With r²SCAN, we obtain for an O atom (bonded to 1 In, 1 Ga and 2 Zn; 3.20 Å from the defect) at interstitial H (charge -1; as H on metal; nearest metals Ga at 1.6 Å, In at 2.9 Å, Zn at 2.9 Å, In at 3.1 Å and Zn at 3.1 Å) in InGaZnO₄ (amorphous, low density, 4.75 g/cm³) (remark: not checked against measurements; a learned potential made the glass; the structure isn't a minimum in HSE06; usually not the lowest form at this charge; includes a lasting rearrangement of the glass; without the cell's charged background, about 0.2 eV higher per unit of positive charge; with the core hole its sign may differ) an O 1s binding energy shift in the initial-state approximation, relative to the O mean in the pristine film of 0.02 eV and a change in the atom's initial-state O 1s binding energy on introducing the defect of -0.01 eV.